Simulation summary

Formula; Space group; Case; Theory; Remark; Result
Cd2 Mg1 S3; P3m1, #156; +3.6% biaxial strain in (0001), no Poisson relaxation; PBEsol; -; "hole mass (harmonic mean over directions) 0.468 m_e; energy relative to the unstrained cell 24.82 meV/atom; mean in-plane stress, positive in tension 4.319 GPa"
Hf1 Mg4 O8 Si1; F-43m, #216; -; r²SCAN; doubtful; hole mass (harmonic mean over directions) 2.747 m_e
Bi1 S1 Sb1 Te2; R3m, #160; -2% equibiaxial strain in (0001); PBE+D3(BJ); -; "hole mass (harmonic mean over directions) 0.201 m_e; energy relative to the unstrained cell 5.895 meV/atom; mean in-plane stress, positive in tension -1.638 GPa"
ZrSiO4 (zirconium silicate); F-43m, #216; -; LDA; doubtful; hole mass (harmonic mean over directions) 1.998 m_e
Al2 Lu1 O6 Y1; P-3m1, #164; -; PBE; -; hole mass (harmonic mean over directions) 1.191 m_e
ordered K0.5Li0.5NbO3; C2, #5; +0.8% equibiaxial strain in (001); r²SCAN; doubtful; hole mass (harmonic mean over directions) 1.888 m_e
GaAlO3; Pmn21; +1% biaxial strain in the (001) plane; PBEsol; doubtful; hole mass (harmonic mean over directions) 2.519 m_e
ordered Ge0.5Si0.5O2; I41md, #109; -; revPBE+D3(BJ); -; hole mass (harmonic mean over directions) 1.340 m_e
CdZnS2; P3m1; +2% uniaxial strain along [0001]; PBEsol; -; "hole mass (harmonic mean over directions) 0.432 m_e; energy relative to the unstrained cell 2.570 meV/atom; uniaxial stress, positive in tension 1.996 GPa"
NaSb; P21/c; -; PBE; -; hole mass (harmonic mean over directions) 0.625 m_e
ordered MgSi0.5Ge0.5O3; R3, #146; -; vdW-DF-cx; -; hole mass (harmonic mean over directions) 2.215 m_e
HfGeO4 (hafnium germanate); P-4m2, #115; -; SCAN; doubtful; hole mass (harmonic mean over directions) 1.621 m_e